Simulation summary

Within LAK on r2SCAN geometries, the 24 Zn atoms in a-InGaZnO₄ obtained at a quenching rate of 3 K ps⁻¹ (non-defective cell, melt-quench realization 2) (remark: such values missed their lab check; a learned potential made the glass) is found to have a mean absolute ⁶⁷Zn quadrupolar coupling constant C_Q over all sites of 20.9 MHz, a mean zinc-67 quadrupolar coupling magnitude C_Q for the 20 atoms with 4 oxygen nearest neighbours of 20.4 MHz and a mean zinc-67 quadrupolar coupling magnitude C_Q for the 4 atoms with 5 oxygen nearest neighbours of 23.8 MHz.